monoclinic AlBGa$_2$N$_4$ (Cm), at 6 GPa by HSE06 => computed minimum direct band gap 2.999 eV